A surface Cu atom (bonded to 2 O; 0.7 Å below the adsorbate-free surface's top heavy atom) beside reacted GaMe3 (split into C2H6Ga (on O) and CH3O (with O from the slab, with no bond to the surface)) on clean Cu2O(111) surface (coverage 0.81 × 10¹⁴ cm⁻²) was studied in PBEsol ΔSCF on r2SCAN+rVV10 geometries (remark: its lab check passed, but had no case like this; another termination may be more stable; the surface is metastable, as it has a lower form; includes a rearrangement of the slab; other products may be lower; less sure for a transition metal in a compound), where its core-level Cu 2p3/2 binding-energy shift (relative to the substrate's own line) equals 0.23 eV.